Simulation summary

| Crystal | Case | Method | Remark | Result |
|---|---|---|---|---|
| O-covered RuAl(110) at a coverage of 12.0 O atoms/nm², starting from the clean surface | 1.00 nm² surface cell | r2SCAN+rVV10 | a rebuilt layer, which a real surface needn't reach; from a provisional projection; r2SCAN+rVV10's magnetism here may be an artefact; this coverage is unstable against its neighbours, or a lower structure was missed | mean ICOHP of the intact back bonds to Al before the modification (surface Ru bonded to 1 O of the added atoms) -1.77 eV; mean ICOHP of the intact back bonds to Al after the modification (surface Ru bonded to 1 O of the added atoms) -1.47 eV |
| aluminum (110) surface, bare before adsorption, with 8.9 × 10¹⁴ O atoms/cm² adsorbed | 0.90 nm² surface cell | r2SCAN+rVV10 | a rebuilt layer, which a real surface needn't reach; from a provisional projection | mean ICOHP of the intact back bonds to Al before the modification (surface Al bonded to 1 O of the added atoms) -1.97 eV; mean ICOHP of the intact back bonds to Al after the modification (surface Al bonded to 1 O of the added atoms) -1.95 eV |
| initially bare amorphous Al2O3, after adsorbing 5.4 HCl per nm² | 1.11 nm² cell | r2SCAN+rVV10 | a rebuilt layer, which a real surface needn't reach; from a provisional projection; one patch of a glass that a learned potential made | mean ICOHP of the intact back bonds to Al before the modification (surface O bonded to 1 H of the added atoms) -7.21 eV; mean ICOHP of the intact back bonds to Al after the modification (surface O bonded to 1 H of the added atoms) -5.14 eV |